{"compound": "V2SiGeO4", "space_group": "R-3m", "system": "1 + 1 superlattice", "method": "DFT-PBEsol", "atomic volume [A^3/atom]": 10}